First-principles data

gaseous RuF6, name: ruthenium hexafluoride by ωB97M-V without VV10//ωB97X-D3(BJ) (remark: not checked against measurements) => static isotropic electronic polarizability α_iso 8.02 Å³
HCl on the Si-terminated C49-TiSi₂(021) surface (a < c < b) by optB88-vdW//rev-vdW-DF2 (remark: the same calculation in rev-vdW-DF2 missed its lab check) => energy of adsorption (negative = exothermic) -0.28 eV
bare tungsten(110), H2 adsorbed on a full inhibitor layer of hexafluoroacetylacetone (enol) (bound by Hhfac → C5HO2F6* + ½ H2; 2.0 per nm²), 1.48 nm² surface unit cell by r²SCAN+rVV10 (remark: the adsorbed molecule has a nearly broken bond) => Δμ per cell on adsorption (positive for positive end outward) 0.03 e Å, adsorption-induced work function change -0.03 eV, ΔZPE for adsorption 0.10 eV, entropy change upon adsorption within the harmonic approximation, T = 250 °C, p = 1 bar -118 J/(mol K)
gas-phase reaction BiCl2(NEt2) → BiCl2 + NEt2 by a collision-limit estimate on ωB97M-V//PBE0-D3(BJ) (remark: not checked against measurements) => upper limit of log10 k∞ (k∞ in s⁻¹) at 200 °C -0.3, upper limit of log10 k∞ (k∞ in s⁻¹) at 300 °C 3.2, upper limit of log10 k∞ (k∞ in s⁻¹) at 400 °C 5.6
the gas-phase dissociative ionization e⁻ + SnCp → Sn⁺ + Cp + 2 e⁻ by PBE0-D3(BJ)//ωB97X-D3(BJ) (remark: not checked against measurements) => thermodynamic threshold energy at 0 K 9.55 eV
m-HfO₂(010) with TiN(001) top and bottom electrodes, Ti atom (bonded to 6 N at 2.09 to 2.14 Å; 4.2 Å into the electrode from the electrode's outer plane) in a stack by PBEsol ΔSCF on r²SCAN geometries (remark: atoms' shifts narrowly missed their lab check; one small model of the interface; the stack has a lower, rebuilt form) => Ti 2p3/2 BE (vs. EF, calibrated to one measured line) 455.52 eV, Ti 2p core-level shift relative to the mean binding energy inside the electrode 0.00 eV, initial-state Ti 2p CLS (vs. electrode interior average) 0.00 eV, final-state contribution to the Ti 2p core-level shift relative to the mean line inside the electrode 0.00 eV
second transition state in the aqueous cleavage of the Sn-N bond of Sn(OH)3-NHSn(OH)3 (a cluster model of the oxidised surface of a nitride of Sn) by H2O2 (keeping its O-O bond), 3 further explicit waters, etchant at 1 mol/L, a path on which the metal first binds the new group; at this point: Sn-N breaks by ωB97M-V/SMD//B3LYP-D4 => bond order (Wiberg) of the Sn–N linkage to the departing fragment 0.05, IAO charge on the central Sn atom 1.95 e, IAO charge q(N) of the leaving atom -0.99 e
the gas-phase dissociative ionization e⁻ + BF2(OH2) → BF(OH2)⁺ + F + 2 e⁻ by PBE0-D3(BJ)//ωB97X-D3(BJ) (remark: not checked against measurements) => thermodynamic threshold energy at 0 K 12.93 eV
the reaction Ru(EtCp)(dmpd)(g) + 14 NH3(g) → Ru(s) + 14 HCN(g) + 24 H2(g), dmpd: 2,4-dimethylpentadienyl by CCSD(T) with measured sublimation enthalpies => change in enthalpy on reaction, ΔH, at 298 K 24.46 eV
aqueous half-reaction [PtCl3(OH)(H2O)2] + 2 e⁻ ⇌ [PtCl3(OH)]²⁻ + 2 H2O by r²SCAN-D4/SMD//B3LYP-D4 with no outer waters and a literature proton hydration energy (remark: the same calculation in ωB97M-V/SMD missed its lab check; the method's mean absolute error on like measurements is 0.26 V) => standard-state reduction potential referenced to SHE 0.65 V
interstitial Cu in amorphous As₂Se₃, q = +1 e, averaged over the simulation cells by DD-PBE0 on r²SCAN geometries (remark: the same calculation in r2SCAN missed its lab check; a learned potential made the glass; the guest binds to a flaw of the glass in some cells) => ΔE‡ for 10 Å migration from the lowest-energy site 0.76 eV
amorphous In2O3, In atom (bonded to 6 O; 3.47 Å from the defect) at an O vacancy holding one H (charge +1; as H on metal; the missing O was bonded to 4 In; nearest metals In at 2.0 Å, In at 2.5 Å, In at 2.6 Å, In at 3.0 Å and In at 3.7 Å) by HSE06 on r²SCAN geometries (remark: such values missed their lab check, which had only other elements; a learned potential made the glass) => quadrupole coupling constant C_Q of ¹¹⁵In -179 MHz
hydroxylated monoclinic ZrO₂ (1̄11) surface with a bridging OH density of 4.5 nm⁻², bis(ethylbenzene)molybdenum adsorbed, 1.33 nm² periodic slab, gas held at 10 Pa by transition-state theory on HSE06-D3(BJ)//r²SCAN+rVV10 (remark: not checked against measurements) => lg θeq for molecular adsorption at 250 °C, with no reactions considered -1.8
InN (indium(III) nitride) [P6₃mc, No. 186], Fe substituting for In at the I1 intrinsic stacking fault on (0001), defect charge of 0 by DFT-r2SCAN => magnetic moment of Fe at the site nearest the fault plane 3.91 μB, μ(Fe) far from the fault 3.91 μB
gaseous SiCl3(NH2)⁻, doublet, anion of: aminotrichlorosilane by ωB97X-D3(BJ) => largest Cl–Si–N bond angle 110 degrees
the reaction MoO(OH)Cl2* + H* → MoOCl2* + H2O* on Si-terminated hexagonal MoSi2(10-11) by harmonic transition-state theory on optB88-vdW//rev-vdW-DF2 (remark: the same calculation in rev-vdW-DF2 missed its lab check on barriers) => log₁₀(k1/s⁻¹), forward step, per site with θ = 1 for each adsorbed reactant, T = 200 °C -4.4, log₁₀(k1/s⁻¹), forward step, per site with θ = 1 for each adsorbed reactant, T = 300 °C -1.3, log₁₀(k1/s⁻¹), forward step, per site with θ = 1 for each adsorbed reactant, T = 400 °C 0.8, base-10 logarithm of the per-site reverse rate constant in s⁻¹ at 300 °C and unit coverages 2.2
β-Ga2O3 [C2/m], Ir on Ga's site, on the 4i site with 6 O neighbours at a mean 2.00 Å, in the growth that favours it most, with chemical potentials relative to the elements of 0 eV for Ir and -3.08 eV for Ga by r²SCAN with HSE06 band edges (remark: the defect may not keep this charge in a larger cell; an unsure finite-size correction; not checked against measurements) => formation energy at the VBM for charge state +3 -2.15 eV
the gas-phase dissociative ionization e⁻ + MoO2Cl(NH2) → MoO2Cl + NH2⁺ + 2 e⁻ by ωB97M-V//ωB97X-D3(BJ) (remark: not checked against measurements) => thermodynamic threshold energy at 0 K 14.96 eV
amorphous Ga-Zn-O with Ga:Zn = 1:2, O atom (bonded to 1 Ga and 2 Zn at 1.84 to 1.97 Å), defect-free, melt-quenched sample 1 by DFT-r2SCAN (remark: such values missed their lab check; a learned potential made the glass) => ¹⁷O quadrupole coupling constant (C_Q) 4.10 MHz, η (EFG) 0.36
reaction in water of the HF₂⁻ anion with the silicon nitride model compound Si(OH)₃-NH₂ to break the Si–N bond, 3 extra explicit H2O, [etchant] = 1 M, associative pathway by ωB97M-V/SMD//B3LYP-D4 (remark: this method missed its lab check; the change with temperature is unreliable; ωB97M-V's Si-N barriers are far below those from measured etch rates) => Gibbs free energy barrier at 80 °C (largest rise from the reactants or any preceding minimum) 42.2 kJ/mol, log10 of the pseudo-first-order Eyring rate constant per bond in s⁻¹ at 80 °C and 1 mol/L etchant 6.6
beta-trisilicon tetranitride [P6₃/m, No. 176], Taᵢ defect, charge +3, spin 1, about S6 symmetry, nucleus: Si with 4 N at 1.72 to 1.75 Å, 4.55 Å from the atom with the most spin, mean of 6 alike by PBEsol on HSE06 geometries => spin density integrated over the atom's Voronoi cell 0.002 electrons
bare molybdenum(110), reaction MoO2(acac)2 → C10H13MoO6* + H* (by C-H scission; MoO2(acac)2 = bis(acetylacetonato)dioxomolybdenum) at a full inhibitor layer of butanethiol (bound by BuSH → C4H9S* + ½ H2; 5.9 per nm²), less one molecule per cell,, 1.54 nm² periodic slab, gas held at 10 Pa by transition-state theory on rev-vdW-DF2//r²SCAN+rVV10 (remark: not checked against measurements; a product has no bond to the surface, and might desorb; an unconfirmed saddle; with estimated vibrations) => log10 of the reverse rate constant in s⁻¹ at 250 °C 5.7
the aqueous cleavage of the Si-O bond of SiH2(SiH3)-OH (a cluster model of silicon) by HF with H3O⁺, 3 further explicit waters, etchant at 1 mol/L, its parts already together, associative path by ωB97M-V/C-PCM//B3LYP-D4 (remark: this method missed its lab check; no saddle was found, so a constrained structure stands in for it) => G(TS2) − G(separated reactants) for the Si–O bond-breaking step at 25 °C 16.8 kJ/mol
In-Ga-Zn oxide (amorphous, 1:1:4 metal atomic ratio), O atom (bonded to 1 In and 2 Ga; 2.89 Å from the defect) at an O vacancy (charge 0; the missing O was bonded to 1 In, 1 Ga and 1 Zn; nearest metals Ga at 1.4 Å, In at 1.8 Å, Zn at 2.5 Å, In at 3.5 Å and In at 3.5 Å) by DFT-r2SCAN (remark: not checked against measurements; a learned potential made the glass; with the core hole its sign may differ) => ΔEB(O 1s, initial state) with respect to the pristine-film O average 0.12 eV, initial-state ΔBE(O 1s) vs. the same atom without the defect -0.17 eV